BuSH adsorbed on Mo(110), with half a layer of O in threefold hollows (2×1), associative (non-dissociative) adsorption at 0.89 nm⁻²
functional: r2SCAN+rVV10
remark: at best metastable, as a reacted form is lower in r2SCAN+rVV10
shortest bond from adsorbate S to surface Mo: 2.59 Å
largest change in S-C bond length on adsorption: 0.015 Å
largest change in C-H bond length on adsorption: 0.010 Å